Task: estimate the LAK on r2SCAN geometries result for a Ga atom (bonded to 4 O; 3.65 Å from the defect) at interstitial H (charge -1; as H on metal; nearest metals Zn at 1.6 Å, Zn at 1.7 Å, Ga at 3.0 Å, In at 3.1 Å and Zn at 3.1 Å) in low-density amorphous InGaZnO4 (5.24 g/cm³) (remark: such values missed their lab check; a learned potential made the glass; usually not the lowest form at this charge; includes a lasting rearrangement of the glass; the sign means little, as η is near 1).
Answer: NQCC C_Q for Ga-71 -12.9 MHz

Q: What does PBEsol on HSE06 geometries give for N_O–P_Si in alpha-quartz silicon(IV) oxide (charge -1, spin 1/2, about C1 symmetry, nucleus: N with 1 P at 1.56 Å and 1 Si at 1.63 Å, part of the defect, 1.56 Å from the atom with the most spin) (remark: this charge is never the stable one)?
A: The a_iso(¹⁴N) is 12.1 MHz, the dipolar hyperfine coupling T of ¹⁴N (A∥ = A_iso + 2T) is 2.60 MHz, the quadrupolar coupling constant CQ for nitrogen-14 is 2.10 MHz and the Voronoi spin population of the atom is 0.050 electrons.